Computed values

1. Sc impurity at the Σ5 (210)[001] symmetric tilt grain boundary in face-centered cubic Cu, solute coverage of one atom per 0.86 nm²: PBEsol (remark: the same calculation in r2SCAN missed its lab check) solute segregation energy to the lowest-energy site from a substitutional site in bulk Cu (negative if bound) -0.87 eV